First-principles data

We ran r2SCAN+rVV10 on an otherwise bare amorphous Al2O3 slab carrying 2.7 adsorbed HBr per nm² (1.11 nm² surface cell) (remark: a rebuilt layer, which a real surface needn't reach; one patch of a glass that a learned potential made) and found that its mean Bader charge (added Br bonded to 1 Al) is -0.79 e and its mean Br-Al bond length (added Br bonded to 1 Al) is 2.338 Å.